With DFT-r2SCAN, we obtain for Al3O3N (Pnma) a 3p-projected electron count per Al site in the occupied bands of 0.7, a band center ε_3p − E_VBM of occupied Al states of -4.33 eV, a 2p-projected electron count per O site in the occupied bands of 5.2, a band center ε_2p − E_VBM of occupied O states of -4.19 eV, a 2p-projected electron count per N site in the occupied bands of 4.7 and a band center ε_2p − E_VBM of occupied N states of -1.45 eV. Calculations on TiIrSn (Cm) with DFT-r2SCAN yield a 3d-projected electron count per Ti site in the occupied bands of 2.8, a band center ε_3d − E_VBM of occupied Ti states of -2.06 eV, a 5d-projected electron count per Ir site in the occupied bands of 8.1, a band center ε_5d − E_VBM of occupied Ir states of -3.18 eV, a 5s-projected electron count per Sn site in the occupied bands of 1.4 and a band center ε_5s − E_VBM of occupied Sn states of -8.17 eV. Calculations on CsCu2Se2 (I4/mmm) with DFT-r2SCAN yield a 5p-projected electron count per Cs site in the occupied bands of 6.0, an occupied Cs 5p band centre relative to EF of -9.02 eV, a 3d-projected electron count per Cu site in the occupied bands of 9.7, an occupied Cu 3d band centre relative to EF of -2.26 eV, a 4p-projected electron count per Se site in the occupied bands of 5.0 and an occupied Se 4p band centre relative to EF of -3.09 eV. With DFT-r2SCAN, we obtain for La2PdGa10 (I4/mmm) a 4s-projected electron count per Ga site in the occupied bands of 1.0, an occupied Ga 4s band centre relative to EF of -6.91 eV, a 4p-projected electron count per Ga site in the occupied bands of 2.0 and an occupied Ga 4p band centre relative to EF of -3.69 eV. With DFT-r2SCAN, we obtain for Ho2SbO2 (I4/mmm) a 2p-projected electron count per O site in the occupied bands of 4.8 and an occupied O 2p band centre relative to EF of -4.62 eV. With DFT-r2SCAN, we obtain for Ag15AuIn4 (P4/mmm) a 4d-projected electron count per Ag site in the occupied bands of 9.8, an occupied Ag 4d band centre relative to EF of -5.03 eV, a 5d-projected electron count per Au site in the occupied bands of 9.8, an occupied Au 5d band centre relative to EF of -4.27 eV, a 5s-projected electron count per In site in the occupied bands of 1.4 and an occupied In 5s band centre relative to EF of -5.96 eV. Calculations on Sr3Ir4Zn2 (C2/m) with DFT-r2SCAN yield a 5d-projected electron count per Ir site in the occupied bands of 8.3, an occupied Ir 5d band centre relative to EF of -2.94 eV, a 3d-projected electron count per Zn site in the occupied bands of 10 and an occupied Zn 3d band centre relative to EF of -7.42 eV. With DFT-r2SCAN, we obtain for La2Cu2Au (C2/m) a 5d-projected electron count per La site in the occupied bands of 2.3, an occupied La 5d band centre relative to EF of -2.07 eV, a 4f-projected electron count per La site in the occupied bands of 0.2, an occupied La 4f band centre relative to EF of -1.98 eV, a 3d-projected electron count per Cu site in the occupied bands of 9.7 and an occupied Cu 3d band centre relative to EF of -3.04 eV.